Computed values

Q: What does r2SCAN+rVV10 give for PbSiGe3C5 in R3m (remark: doubtful: it includes the strain energy of another functional's geometry)?
A: The ΔEf is 0.52 eV/atom.

Task: estimate the PBEsol result for Cu3Zn2Pd in P-3m1.
Answer: ΔEf -0.16 eV/atom

Q: What does PBE give for half-Heusler TiNiSi?
A: The ΔEf is -0.75 eV/atom.

Task: estimate the PET-MAD-S 1.6 (machine-learned potential) result for Mo2WAl in Imm2.
Answer: ΔEf -0.09 eV/atom

Task: estimate the PBE result for Sc5AlN6 in C2/m.
Answer: ΔEf -1.75 eV/atom

Task: estimate the PET-MAD-S 1.6+D3(BJ) (machine-learned potential) result for ordered Ga0.25Sc0.25In0.5N in P1.
Answer: ΔEf -0.70 eV/atom

Task: estimate the MACE-MPA-0+D3(BJ) (machine-learned potential) result for Al2CTe in R3m.
Answer: ΔEf 0.01 eV/atom

Task: estimate the PBEsol result for CoNi4AlSi4 in Cmmm.
Answer: ΔEf -0.49 eV/atom